With GGA-PBEsol, we obtain for the hcp silver(0001) surface (16.4 Å slab) an average DOS within approximately ±0.2 eV of the Fermi level of 0.303 states/eV per atom.